Calculated properties

Task: estimate the DFT-LDA result for a (11$\bar{2}$0)-oriented PbS surface in P6$_{3}$/mmc, hexagonal (6.1 Å thick film).
Answer: WF 4.48 eV
As measured, PbS (Fm-3m) has a work function of 4.8 eV.

Q: What does MS1 give for a (100)-oriented VRh$_{2}$Pt surface in Ama2, orthorhombic (6.5 Å thick film)?
A: The WF is 5.21 eV.

Task: estimate the SOGGA result for a (110) film of Hf5RuRh4 (about 9 Å thick, with Co for the outermost Rh).
Answer: WF 3.96 eV

Task: estimate the r2SCAN+rVV10 result for the (001) surface of Ni5GeAs2 in Immm (16.8 Å film).
Answer: WF 5.09 eV

Task: estimate the r2SCAN+rVV10 result for a (101)-oriented Y$_{3}$Pt$_{2}$Ni surface in P4/mmm, tetragonal (13.0 Å thick film).
Answer: WF 3.66 eV

Task: estimate the DFT (r2SCAN) result for the (101) surface of MgLa2Co2 in P4/mbm (8.7 Å film).
Answer: WF 2.37 eV

Q: What does hybrid DFT (HSE06) give for a (010)-oriented Sr$_{8}$MgIn$_{2}$ surface in Immm, orthorhombic (9.6 Å thick film)?
A: The WF is 2.50 eV.

Q: What does DFT (PBEsol) give for the (110) surface of MoCo3Al2 in P4/mmm (5.8 Å film)?
A: The WF is 4.79 eV.

Task: estimate the HSEsol result for the (110) surface of Sc4PdIn3 in P4/mmm (11.6 Å film).
Answer: WF 3.85 eV

Task: estimate the r2SCAN+rVV10 result for a Pb$_\text{In}$ center (4-fold site) in a sheet of ZnIn$_{2}$S$_{4}$ (substituted fraction x = 1/8) (remark: doubtful).
Answer: WF 5.91 eV

Task: estimate the HISS result for a (001)-oriented Ru$_{4}$Ni surface in Immm, orthorhombic (13.1 Å thick film).
Answer: WF 4.23 eV

Task: estimate the r2SCAN+rVV10 result for the (100) surface of Ti4NbN4 in I4/m (13.3 Å film).
Answer: WF 2.93 eV

Task: estimate the vdW-DF-C09 result for a (11$\bar{2}$0)-oriented PdNiAuIn$_{2}$ surface in P3m1, trigonal (8.7 Å thick film).
Answer: WF 4.38 eV

Q: What does hybrid DFT (HSE06) give for a (100) film of ordered In$_{0.25}$Ga$_{0.75}$ (film thickness ca. 8 Å, Miller indices {110} in the underlying tetragonal lattice, Zn substitution at the outermost Ga positions)?
A: The WF is 4.23 eV.

Task: estimate the DFT (r2SCAN) result for a (101) film of NiAu$_{2}$Zn$_{3}$ (~9 Å thick, indexed on the ordered crystal's axes, outermost Au replaced by Pt).
Answer: WF 4.58 eV

Task: estimate the DFT-LDA result for a (100)-oriented Zr$_{2}$ZnAl surface in I4/mmm, tetragonal (4.3 Å thick film).
Answer: WF 3.29 eV